We ran r2SCAN-D4/SMD//B3LYP-D4 on the oxidative attack of aqueous HO2⁻ on the Ge–Si bond of the Ge(OH)3–SiH3 cluster model of SiGe (3 extra explicit H2O, [etchant] = 1 M, multistep oxidation pathway) (remark: this method missed its lab check; another saddle is lower in this method; ωB97M-V's barriers for Ge and SiGe are far above those from measured etch rates) and found that its Gibbs energy barrier at 25 °C (largest rise from the reactants or any minimum reached first, even off the path) is 48.4 kJ/mol and its log10 of the Eyring rate per bond in s⁻¹ (25 °C, 1 mol/L of etchant) is 4.3.

When the reaction SiF3-SiH2SiH3 + F⁻ (Si-Si cleavage, aqueous, Si cluster model) (1 M etchant, 3 more waters treated explicitly, associative channel, distinct from the lowest-lying path found) is calculated with DLPNO-CCSD(T)/CBS//B3LYP-D4 plus ωB97M-V/SMD solvation (remark: this method missed its lab check; rough, as a constrained structure stands in for a saddle), the Gibbs energy barrier at 25 °C (largest rise from the reactants or any minimum reached first) is 90.5 kJ/mol.

When the aqueous oxidation of the Ge-Ge bond of GeH2(GeH3)-GeH3 (a cluster model of germanium) by H2O2 (2 further explicit waters, etchant at 1 mol/L, one-step oxidation) is calculated with ωB97M-V/C-PCM//B3LYP-D4 (remark: this method missed its lab check; ωB97M-V's barriers for Ge and SiGe are far above those from measured etch rates), the Gibbs energy barrier at 25 °C (largest rise from the reactants or any minimum reached first) is 172.5 kJ/mol and the log10 of the Eyring rate per bond in s⁻¹ (25 °C, 1 mol/L of etchant) is -17.4.

When aqueous-phase Ge–N bond scission by F⁻ in the model cluster GeF3-NH2 for the oxidised surface of germanium nitride (extra explicit waters: 3, etchant: 1 M, mechanism: associative) is calculated with PBE0-D3(BJ)/SMD//B3LYP-D4 (remark: this method missed its lab check), the Gibbs energy barrier at 25 °C (largest rise from the reactants or any minimum reached first) is 70.4 kJ/mol and the log10 of the Eyring rate per bond in s⁻¹ (25 °C, 1 mol/L of etchant) is 0.5.

We ran PBE0-D3(BJ)/SMD//B3LYP-D4 on aqueous acid attack by H3O⁺ on cluster-modeled SnO2 (Sn(OH)F2-OSn(OH)3) with hydrolytic Sn-O bond rupture (hydrolytic pathway, 1 M etchant, 3 added explicit waters) (remark: this method missed its lab check; the metal has fewer neighbors than in many solids, so may react far more easily than its film; the metal may hold too few waters; ωB97M-V's barriers on metals are below measured ones; forms with a further bridge, which can be much lower, were left out) and found that its Gibbs energy barrier at 25 °C (largest rise from the reactants or any minimum reached first) is 55.8 kJ/mol and its log10 of the Eyring rate per bond in s⁻¹ (25 °C, 1 mol/L of etchant) is 3.0.

We ran LC-ωPBE-D3(BJ)/SMD//B3LYP-D4 on the aqueous cleavage of the Si-O bond of Si(OH)2-O in the ring Si(OH)2O(SiH2O)2 (a cluster model of strained SiO2) by H2F3⁻ (3 further explicit waters, etchant at 1 mol/L, associative path) (remark: this method missed its lab check) and found that its Gibbs energy barrier at 25 °C (largest rise from the reactants or any minimum reached first) is 56.3 kJ/mol and its log10 of the Eyring rate per bond in s⁻¹ (25 °C, 1 mol/L of etchant) is 2.9.

When OH⁻ attack on a GeH2F-SiH3 cluster representing SiGe with Ge–Si bond rupture in aqueous medium (extra explicit waters: 3, etchant: 1 M, mechanism: associative) is calculated with LC-ωPBE-D3(BJ)/SMD//B3LYP-D4 (remark: this method missed its lab check; ωB97M-V's barriers for Ge and SiGe are far above those from measured etch rates), the Gibbs energy barrier at 25 °C (largest rise from the reactants or any minimum reached first) is 106.3 kJ/mol and the log10 of the Eyring rate per bond in s⁻¹ (25 °C, 1 mol/L of etchant) is -5.8.

We ran LC-ωPBE-D3(BJ)/SMD//B3LYP-D4 on the cleavage of the Si–N bond of the silicon nitride cluster model Si(NH2)3-NH2 by NH3 in aqueous solution (extra explicit waters: 3, etchant: 1 M, mechanism: associative) (remark: this method missed its lab check; ωB97M-V's Si-N barriers are far below those from measured etch rates) and found that its Gibbs energy barrier at 25 °C (largest rise from the reactants or any minimum reached first) is 63.3 kJ/mol and its log10 of the Eyring rate per bond in s⁻¹ (25 °C, 1 mol/L of etchant) is 1.7.

When OH⁻ attack on a WO2(OH)-OWO2OH cluster representing WO3 with W–O bond rupture in aqueous medium (hydrolytic pathway, 1 M etchant, 2 added explicit waters) is calculated with ωB97M-V/SMD//B3LYP-D4 (remark: this method missed its lab check; rough, as its top isn't a saddle; the metal has fewer neighbors than in many solids, so may react far more easily than its film; the metal may hold too few waters; ωB97M-V's barriers on metals are below measured ones; forms with a further bridge, which can be much lower, were left out), the Gibbs energy barrier at 25 °C (largest rise from the reactants or any minimum reached first) is 25.2 kJ/mol and the log10 of the Eyring rate per bond in s⁻¹ (25 °C, 1 mol/L of etchant) is 8.4.

When the aqueous Si-N bond-breaking etch reaction between two HF molecules and the Si(NHSiH3)2(NH2)-NHSiH3 cluster model of SiN_x (reactants plus 3 explicit H2O, preformed etchant complex conc. 1 M, associative mechanism) is calculated with LC-ωPBE-D3(BJ)/SMD//B3LYP-D4 (remark: this method missed its lab check; ωB97M-V's Si-N barriers are far below those from measured etch rates), the Gibbs energy barrier at 25 °C (largest rise from the reactants or any minimum reached first) is 39.5 kJ/mol and the log10 of the Eyring rate per bond in s⁻¹ (25 °C, 1 mol/L of preassociated etchant) is 5.9.

When the aqueous cleavage of the Sc-O bond of Sc(OH)F(H2O)-OSc(OH)2(H2O) (a cluster model of Sc2O3) by HCl (3 further explicit waters, etchant at 1 mol/L, its parts already together, a path on which the metal first binds the new group) is calculated with ωB97M-V/C-PCM//B3LYP-D4 (remark: this method missed its lab check; the metal has fewer neighbors than in many solids, so may react far more easily than its film; the metal may hold too few waters; ωB97M-V's barriers on metals are below measured ones; forms with a further bridge, which can be much lower, were left out), the Gibbs energy barrier at 25 °C (largest rise from the reactants or any minimum reached first) is 58.1 kJ/mol and the log10 of the Eyring rate per bond in s⁻¹ (25 °C, 1 mol/L of preassociated etchant) is 2.6.

We ran r2SCAN-D4/SMD//B3LYP-D4 on Si–Ge bond oxidation by aqueous H2O2/HF in the SiH(OH)2-GeH3 cluster model of SiGe (3 additional explicit water molecules, 1 M preassociated etchant, stepwise oxidation) (remark: this method missed its lab check; ωB97M-V's barriers for Ge and SiGe are far above those from measured etch rates) and found that its Gibbs energy barrier at 25 °C (largest rise from the reactants or any minimum reached first) is 53.5 kJ/mol and its log10 of the Eyring rate per bond in s⁻¹ (25 °C, 1 mol/L of preassociated etchant) is 3.4.